DFT results

Calculations on AlH6LiTl2 (Fm-3m) with RPA@r2SCAN yield a ΔHf of 0.0 eV atom⁻¹. With HSE06+D3(BJ), we obtain for C6H4FNO (P21) a calculated direct gap Eg,dir of 1.921 eV. With PBEsol, we obtain for AlCd4GaPd2 (P-6m2) a mean density of states in a window of roughly ±0.2 eV centred on EF of 0.224 states/eV per atom. Calculations on CHN5O3 (Cc) with PBE0 yield a calculated E_gap of 5.6 eV. With MACE-MPA-0 (machine-learned potential), we obtain for Al3As5BIn (R3m) a ΔHf of -0.2 eV atom⁻¹. With r2SCAN+rVV10, we obtain for AsGaInSb (P4/mmm) (external pressure of 0.5 GPa) a volume of 23 Å³ per atom. With PET-OMat-S (machine-learned potential), we obtain for C3Si4Sn3 (R3m) (remark: without LO-TO splitting) a highest phonon wavenumber at q = 0 (without LO–TO splitting) of 815 cm^-1. Calculations on C7H5NO5 (P-1) with HSE06+D3 yield a distance from hydrogen to the furthest atom in its first coordination sphere of 1.082 Å. Calculations on Mg2NiO6Pd (R3) with RPA@r2SCAN yield a ΔHf of -1.6 eV atom⁻¹. Calculations on Cd5HgS3Te3 (Cm) (+1.6% (001) biaxial strain, out-of-plane dimension fixed) with M06-SX yield a calculated direct gap Eg,dir of 1.116 eV. Calculations on hexagonal CW (P-6m2) with PET-MAD-S 1.6 (machine-learned potential) yield a GH of 236.7 GPa, a modulus of elasticity (Hill average) of 576.5 GPa, an elastic stiffness constant C11 of 591.9 GPa, an elastic stiffness constant C12 of 171.1 GPa, an elastic stiffness constant C13 of 192.8 GPa and an elastic stiffness constant C33 of 798.2 GPa. In experiments on it, the shear modulus is 270 GPa (ceramic, typical value), the Young's modulus is 710 GPa, the C11 is 720 GPa (single crystal), the C12 is 254 GPa (single crystal), the C13 is 267 GPa (single crystal) and the C33 is 972 GPa (single crystal). With SCAN+rVV10, we obtain for PbCd3Te4 (R3m) an effective mass of electrons of 0.17 m₀. With r2SCAN, we obtain for Al2LaLi3 (P6/mmm) (-0.5% uniaxial strain parallel to [11-20]) an average transverse strain of 2.318 %. With PBEsol, we obtain for Cs6RbKHg4P4 (Cm) a volume of 46 Å³ per atom. Calculations on Co3Ni6PdSn2 (P-3m1) (with the lattice vectors of PdNi6Au3Sn2) with rMS-RPBEl yield a magnetization M of 0.6 μ_B/atom. With OFR2, we obtain for CsNa2P (Fm-3m) an orientationally averaged effective hole mass (harmonic average) of 0.344 m₀. Calculations on Co4Ir3Pt (P4mm) with optPBE-vdW yield a magnetization M of 0.8 μ_B/atom. Calculations on AuF6Ta (P42/mcm) (with the lattice vectors of AgTaF6) with PBEsol yield a calculated direct gap Eg,dir of 1.621 eV. With AM05, we obtain for Ge4InNi3Y2 (P-4m2) (remark: doubtful: it includes the strain energy of another functional's geometry) a ΔHf of -0.6 eV atom⁻¹. Calculations on FeMnSi2 (Fm-3m) with RPA@PBEsol (remark: doubtful: it includes the strain energy of another functional's geometry) yield a ΔHf of -0.3 eV atom⁻¹. With r2SCAN+D3(BJ), we obtain for PtS2Se4Ta2 (P3m1) a calculated density of 7.986 g cm⁻³, an average nearest-neighbor distance of 2.530 Å, a lattice constant a of 3.452 Å, a c of 18.87 Å and an average of the 6 shortest interatomic distances from the Pt site of 2.427 Å. Calculations on KRbS4Sc2 (P-6m2) with LDA yield an effective mass of electrons of 0.60 m₀. Calculations on HgNa4P2 (R-3m) ([0001] axis strained by +1.5%, remaining dimensions unchanged) with PBEsol yield an average nearest-neighbor distance of 2.704 Å, a shortest Hg–X distance (X in the first shell) of 2.395 Å and a distance from mercury to the furthest atom in its first coordination sphere of 2.395 Å. Calculations on FeGaNi2 (P4/mmm) (external pressure of 2.5 GPa) with SevenNet-l3i5 (machine-learned potential) yield a volume of 12 Å³ per atom.